{"formula": "Ni_3 on ML 1T-PtSe2", "case": "unreacted on the surface", "xc": "rev-vdW-DF2", "remark": "the same calculation in r2SCAN+rVV10 missed its lab check; rests on an intact structure that is metastable against reacting with the surface", "heaped or upright minus flat-lying energy difference [eV]": 0.75}
{"formula": "4-atom Mg cluster on clean beta-phase Si3N4(0001)", "case": "unreacted on the surface", "xc": "r2SCAN+rVV10", "remark": "this method missed its lab check; an atom lies within the surface; the surface is metastable, as it has a lower form", "heaped or upright minus flat-lying energy difference [eV]": 2.12}
{"formula": "a 5-atom Sb cluster on bare Ge(100), with buckled dimers (p(2×2))", "case": "unreacted with the surface", "xc": "rev-vdW-DF2", "remark": "the same calculation in r2SCAN+rVV10 missed its lab check; may include a change of the surface itself", "heaped or upright minus flat-lying energy difference [eV]": 0.13}
{"formula": "Pd_3 adsorbed on pristine rutile TiO2(110)", "case": "unreacted on the surface", "xc": "PBEsol", "remark": "the same calculation in r2SCAN+rVV10 missed its lab check; depends on the slab's thickness", "heaped or upright minus flat-lying energy difference [eV]": 0.25}
{"formula": "a 6-atom Au cluster on bare RuAl(110)", "case": "unreacted with the surface", "xc": "RPBE", "remark": "the same calculation in r2SCAN+rVV10 missed its lab check; a larger cell may hold a lower, longer shape", "heaped or upright minus flat-lying energy difference [eV]": 0.18}
{"formula": "Zn4 cluster adsorbed on clean ZrN(100)", "case": "unreacted on the surface", "xc": "RPBE", "remark": "the same calculation in r2SCAN+rVV10 missed its lab check; the program warned about an electronic state", "heaped or upright minus flat-lying energy difference [eV]": -0.07}
{"formula": "5-atom Co cluster on the bare m-ZrO2(-111) surface", "case": "unreacted on the surface", "xc": "PBEsol", "remark": "the same calculation in r2SCAN+rVV10 missed its lab check; the flat form isn't level", "heaped or upright minus flat-lying energy difference [eV]": -0.22}
{"formula": "3-atom Ir cluster on the bare m-WO3(001) surface", "case": "unreacted on the surface", "xc": "r2SCAN+rVV10", "remark": "this method missed its lab check", "heaped or upright minus flat-lying energy difference [eV]": 0.72}
{"formula": "5-atom Re cluster on clean beta-phase Mo2N(001)", "case": "unreacted on the surface", "xc": "RPBE", "remark": "the same calculation in r2SCAN+rVV10 missed its lab check; rests on an intact structure that is metastable against reacting with the surface", "heaped or upright minus flat-lying energy difference [eV]": -1.20}
{"formula": "6-atom Zn cluster supported on H-covered Ru(0001) (one full layer of H, all in fcc hollows)", "case": "unreacted on the surface", "xc": "PBEsol", "remark": "the same calculation in r2SCAN+rVV10 missed its lab check; a larger cell may hold a lower, longer shape; rests on an intact structure that is metastable against reacting with the surface", "heaped or upright minus flat-lying energy difference [eV]": 0.43}
{"formula": "a 6-atom Mg cluster on hydroxylated monoclinic HfO2(-111), with 2.3 terminal OH and 2.3 bridging OH per nm²", "case": "unreacted with the surface", "xc": "PBEsol", "remark": "the same calculation in r2SCAN+rVV10 missed its lab check; the flat form isn't level", "heaped or upright minus flat-lying energy difference [eV]": -0.37}
{"formula": "In4 cluster adsorbed on clean RuO2(110)", "case": "unreacted on the surface", "xc": "r2SCAN+rVV10", "remark": "this method missed its lab check; the slab's magnetism may be an artefact", "heaped or upright minus flat-lying energy difference [eV]": 0.52}